compound & space group & system & theory & remark & result \\
\hline
ZnFrAs & P-6m2 & Ag substitutional on Zn, sublattice concentration 1/12 & DFT-PBEsol & - & density of states within about 0.4 eV of the Fermi level 0.170 states/eV per atom \\
Sn₂V(101) surface & I4/mcm & t_film = 4.1 Å & DFT-HSE06 & doubtful & work function 4.12 eV \\
CoFe₂ & - & (001) surface slab, ~12 Å thick ({110} of the parent cubic lattice), outermost Fe replaced by Mn & DFT-PBEsol & - & mean distance to the nearest neighbour 2.411 Å; height between the outermost atoms 9.853 Å; distance from a replaced site to the nearest atom of the rest of the film 2.410 Å \\
Zr₆HfN₇ & I4/mmm & - & DFT-r2SCAN & - & energy of formation -1.94 eV/atom \\
Sr4Ag4Te3SBr4 & I4mm & - & PET-OMAD-S (machine-learned potential) & - & energy of formation -1.25 eV/atom \\
VTi₂C₂(001) surface & C2/m & t_film = 22.1 Å & DFT-HSE06 & doubtful: it includes the strain energy of another functional's geometry & surface energy 2.55 J/m2 \\
V2Cr2GaSe8 & Imm2 & (110) surface, 5.0 Å film & r2SCAN+rVV10 & - & density of states within about 0.2 eV of the Fermi level 0.282 states/eV per atom; spin polarisation near the Fermi level 100 %; largest spin moment on one atom 3.032 μB \\
MgIn2Y3Zn3 & Amm2 & - & DFT-PBEsol & - & density of states within about 0.4 eV of the Fermi level 0.532 states/eV per atom; energy of mixing from MgYZn and InYZn in the P-62m structure -28.45 meV/atom \\
B20 PtAl & P213 & Pd substituting for Al, 1 in 16 & DFT-r2SCAN & - & substitution energy 2.38 eV \\
Al₃PAs₂ & P6₃mc & Ge substitutional on As (site 1 of 2), sublattice concentration 1/16 & r2SCAN+D3(BJ)-ATM & doubtful: the moment doesn't fit the electron count, so bands are partly filled on this k-mesh & net spin moment of the cell 0.556 μB; largest spin moment on one atom 0.126 μB \\
Zn₃S₂Te(10-10) surface & P6₃mc & t_film = 3.4 Å & HSE03+SOC & - & computed band gap 1.84 eV \\
Ca4TiN4 & P-1 & Sc substituting for Ti, 1 in 4 & DFT-HSE06 & doubtful: it includes the strain energy of another functional's geometry & substitution energy 2.93 eV \\
LaLi₃As₂ & - & (10-10) surface slab, about 11 Å thick, with silver in place of the outermost lithium & MS-PBEl & - & electron affinity 4.37 eV \\
ZnCd₆Te₇ & R3m & neutral interstitial O, 42 atoms per supercell, pure elements as reference & vdW-DF2 & doubtful: it includes the strain energy of another functional's geometry & defect formation energy -0.67 eV \\
Pt₃SrSi₂ & P6/mmm & In substitutional on Si, sublattice concentration 1/12 & DFT-r2SCAN & - & lattice constant a 5.718 Å; lattice constant c 3.796 Å; mean distance from the doped site to its 6 nearest neighbours 2.711 Å; change in volume per atom 1.672 % \\
Zr₃Te₂ & I4/mmm & Br substitutional on Te, sublattice concentration 1/10 & r2SCAN+D3(BJ) & - & density of states within about 0.4 eV of the Fermi level 0.558 states/eV per atom \\